Experimentally, ZnSe (cubic, F-43m) has a band gap of 2.8 eV. Calculations on ZnSe (Amm2) with HSE06 yield a calculated energy gap of 2.32 eV.